Computed values

At the r2SCAN level, niobium dioxide [C2, No. 5] shows a R at λ = 450 nm of 18 %, a R at λ = 550 nm of 23 %, a R at λ = 633 nm of 21 % and a R at λ = 650 nm of 22 %.
At the r2SCAN level, AlZnSr [Pnma, No. 62] shows a R at λ = 450 nm of 51 %, a R at λ = 550 nm of 63 %, a R at λ = 633 nm of 60 % and a R at λ = 650 nm of 59 %.
According to r2SCAN, NbRh6Pt2 [C2/m] has a R at λ = 450 nm of 70 %, a R at λ = 550 nm of 72 %, a R at λ = 633 nm of 72 % and a R at λ = 650 nm of 73 %.
According to r2SCAN, Ba4Hg3Tl [I4/mmm] has a R at λ = 450 nm of 68 %, a R at λ = 550 nm of 65 %, a R at λ = 633 nm of 65 % and a R at λ = 650 nm of 65 %.